DFT results

compound & space group & theory & result \\
\hline
BiZn2Sb3O12 & Cmm2 & HSE06 & volume per atom 11.6 Å3/atom \\
Sc4Zr6C8SCl3 & P-3m1 & r²SCAN & ΔHf -1.27 eV per atom \\
Y2BeB2O7 & P-42_1m & r²SCAN & B0 194 GPa \\
Ag16In7Ga8MoTe16Se16 & P2 & r2SCAN+rVV10 & volume per atom 28.6 Å3/atom \\